Sr4Ca3Au2 in C2/m by HSE06 (remark: doubtful: it includes the strain energy of another functional's geometry) -> formation energy per atom -0.35 eV per atom
Ba$_{2}$SiSSe$_{3}$ in P2$_{1}$/m by r2SCAN -> formation energy per atom -1.75 eV per atom
Cs2NiH4 in I4/mmm by HSE06 -> formation energy per atom -0.27 eV per atom
VNbMo$_{2}$Se$_{8}$ in Pmm2 by r2SCAN (remark: doubtful: it includes the strain energy of another functional's geometry) -> formation energy per atom -0.80 eV per atom
Zr3GaO in Cmcm by PBEsol -> formation energy per atom -1.47 eV per atom
IrBaO$_{3}$ in C2/c by MACE-MPA-0 (machine-learned potential) -> formation energy per atom -1.70 eV per atom
ScLiNaSbS$_{4}$ in P2/m by TM -> formation energy per atom -1.32 eV per atom
BiKO$_{2}$ in C2/c by HSE06 -> formation energy per atom -1.32 eV per atom